DFT results

Ga$_2$SnGeSe$_2$ in No. 8
functional: LDA
remark: doubtful: it includes the strain energy of another functional's geometry
GaGeSe–GaSnSe mixing energy (R$\bar{3}$m endmembers as reference): -1.078 meV per atom